Simulation summary

| Compound | System | Method | Remark | C_Q (e²qQ/h) of ¹⁷O [MHz] |
|---|---|---|---|---|
| a-InGaZnO4 model prepared by cooling at 270 K/ps | O atom (bonded to 1 In, 1 Ga and 2 Zn; 2.57 Å from the defect) at interstitial H (charge -1; as H on metal; nearest metals Zn at 1.7 Å, In at 1.8 Å, Ga at 3.0 Å, Zn at 3.0 Å and Ga at 3.5 Å) | LAK on r²SCAN geometries | such values missed their lab check; a learned potential made the glass; usually not the lowest form at this charge | -3.04 |